Computed values

| Formula | Space group | Case | Theory | Result | experiment |
|---|---|---|---|---|---|
| ReRuIr₄ | P2/m | - | DFT (r2SCAN) | average DOS within approximately ±0.2 eV of the Fermi level 0.750 states/eV per atom | - |
| brookite (TiO₂) | - | applied [001]–[100] shear of +1.8% | optPBE-vdW | electron effective mass 1.36 m₀ | unstrained TiO2 (anatase, I41/amd): electron mass 1 m_e (approximate) |
| Mo₃CAs | Cmcm | - | DFT (r2SCAN) | density 9.124 g/cc; average nearest-neighbor distance 2.192 Å; unit-cell parameter a 3.133 Å; cell parameter along the b axis 10.94 Å; lattice parameter c 7.964 Å; average nearest-neighbor distance at the 2-coordinate Mo site 2.100 Å | - |
| Hg₂Zn₃Se₄Te | R3m | at p = 6 GPa | hybrid DFT (HSE06) | theoretical minimum direct energy gap 0.847 eV | - |